DFT results

(110) tetragonal ScZrRuAg surface in P4mm, no. 99, film thickness 6.7 Å by r2SCAN+D3(BJ) → surface energy γ 1.81 J/m2